Calculated properties

Within PBE+D3(BJ), In4 S2 Se1 Te1 in P3m1 is found to have an energy of formation of -0.45 eV per atom.

Within PBEsol, fluorite-type CoSi2 in Fm-3m is found to have an energy of formation of -0.58 eV per atom. As measured, CoSi2 (Fm-3m) has a formation enthalpy of -24.6 kcal/mol (298 K).

Within PBE, ordered ZrS0.5Se1.5 in P3m1 (remark: doubtful: it includes the strain energy of another functional's geometry) is found to have an energy of formation of -1.24 eV per atom.

Within SevenNet-l3i5 (machine-learned potential), Cd2 Mn1 S2 Se1 in P3m1 (remark: not the ground state) is found to have an energy of formation of -0.58 eV per atom.

Within PBE+D3(BJ), Mo3 S7 Te1 W1 in P3m1 is found to have an energy of formation of -0.87 eV per atom.

Within PET-MAD-S 1.6 (machine-learned potential), S1 Te5 Zn6 in P-4m2 is found to have an energy of formation of -0.64 eV per atom.

Within rVV10, Sn2Ga2Te5 in P-3m1 is found to have an energy of formation of -0.20 eV per atom.

Cd1 Mn1 S1 Se1 in R3m was studied in r2SCAN (remark: doubtful: it includes the strain energy of another functional's geometry), where its energy of formation equals -0.82 eV per atom.